First-principles data

rev-vdW-DF2 run on MnAlTe4 (P2/m) finished: mean atomic volume = 26.3 Å³/atom
PET-MAD-S 1.6 (machine-learned potential) run on NbPt12Al3 (P4/mmm), neutral Al vacancy (site 2 of 2), 32-atom cell, from the pure elements finished: E_form = 3.28 eV
hybrid DFT (HSE06) run on TaCoNi2, (100) film, about 7 Å thick, with Mn for the outermost Co finished: net magnetic moment μ = 0.72 Bohr magnetons per atom
EAM (force field) run on W8Mo (I4/mmm) (remark: without LO-TO splitting) finished: highest-frequency Γ mode without LO–TO splitting = 234 cm⁻¹
hybrid DFT (HSE06) run on SnPS3, Tl substituting for Sn in a sheet, 16.7% Tl (remark: doubtful: the k-mesh, or the interpolation on it, may be too coarse) finished: E_vac − E_VBM = 5.96 eV
DFT (PBEsol) run on IrSb2Sc6 (P-62m, no. 189) finished: mean atomic volume = 21.6 Å³/atom
optPBE-vdW run on CaScSe2 (P4/mmm, no. 123) finished: DOS within ~0.2 eV of EF = 0.455 states/eV per atom, mean magnitude of the group velocity on the Fermi surface = 5.190 10⁵ m/s
DFT (r2SCAN) run on B2GeMnO6 (R-3, no. 148), neutral V_{O}, supercell of 40 atoms finished: mean radial displacement of the defect's first coordination shell (positive outward) = -0.151 angstrom, maximum displacement of a host atom from its unrelaxed position = 0.284 angstrom
HISS run on La3Sn3Y2 (P63/mcm, no. 193), neutral V_{La}, supercell of 32 atoms finished: DOS within ~0.4 eV of EF = 0.645 states/eV per atom
DFT (PBEsol) run on As2Ga5N3 (C2, no. 5) finished: heat of formation = -0.30 eV atom⁻¹
r2SCAN+SOC run on In3Ti2 (P4/m, no. 83), (110) face, film 9.5 angstroms in thickness (remark: doubtful: it includes the strain energy of another functional's geometry) finished: surface energy γ = 1.32 J/m2
AM05 run on Al4CoCu2 (R-3m, no. 166), neutral Co_{Cu}, 28-atom supercell, referenced to the pure elements (remark: doubtful: it includes the strain energy of another functional's geometry) finished: E_form = -0.34 eV
hybrid DFT (HSE06) run on Ag2GaSiSr (I4mm, no. 107), (100) face, film 8.9 angstroms in thickness (remark: doubtful: it includes the strain energy of another functional's geometry) finished: surface energy γ = 0.86 J/m2
PET-MAD-S 1.6+D3(BJ) (machine-learned potential) run on CdHg2SSe2 (Cmc21, no. 36) finished: Voigt–Reuss–Hill shear modulus = 12.77 GPa, VRH Young's modulus = 35.44 GPa, Hill-averaged Poisson ratio = 0.387, speed of sound (longitudinal, polycrystalline) = 3.146 km/s, polycrystalline transverse sound velocity = 1.349 km/s, elastic Debye temperature θD = 149.9 K
r2SCAN+SOC run on BaPt4Pd8 (C2/m), neutral Ar interstitial, 26-atom cell, from the pure elements (remark: doubtful: it includes the strain energy of another functional's geometry) finished: E_form = 4.19 eV
DFT (PBEsol) run on Al2OTi6, (0001)-oriented film, thickness ≈ 9 Å, indices referred to the ordered cell, Zr substituted for the outermost Ti finished: work function Φ = 4.20 eV
BEEF-vdW run on AlAu5Mn (P4/mmm, no. 123), Zn_{Mn}, substituted fraction x = 1/4 (remark: doubtful: it includes the strain energy of another functional's geometry) finished: energy of substitution = -0.09 eV
r2SCAN+SOC run on AuCuPdSn2 (P3m1, no. 156) finished: DOS within ~0.2 eV of EF = 0.308 states/eV per atom
DFT (PBEsol) run on Co2Fe6Ni3Pd (P2/m, no. 10) (remark: doubtful) finished: DOS within ~0.4 eV of EF = 1.048 states/eV per atom, spin polarisation in the vicinity of the Fermi level = -28.50 %
DFT (r2SCAN) run on Ge11SiSn4 (P3m1, no. 156), neutral V_{Sn} (site 4 of 4), 48-atom supercell, referenced to the pure elements (remark: doubtful: a label or description may not fit the structure that was computed) finished: E_form = -0.21 eV
hybrid DFT (HSE06) run on Br2FGeRb (P21/m, no. 11), neutral V_{F}, supercell of 40 atoms finished: calculated max. energy gap near EF = 2.169 eV, calculated energy gap between occupied and unoccupied states = 2.169 eV, net magnetic moment of the simulation cell (spin only) = 1 Bohr magnetons, maximum local spin moment = 0.389 Bohr magnetons
hybrid DFT (HSE06) run on Al3CoCu2 (P3m1, no. 156) (remark: doubtful: it includes the strain energy of another functional's geometry) finished: heat of formation = -0.11 eV atom⁻¹
DFT (r2SCAN) run on Ga2NP (Cm, no. 8), neutral V_{Ga} (site 1 of 4), 32-atom supercell, referenced to the pure elements finished: E_form = 2.78 eV
HSEsol run on CoGeZr (Pnma, no. 62), (010) face, film 7.8 angstroms in thickness finished: DOS within ~0.2 eV of EF = 0.507 states/eV per atom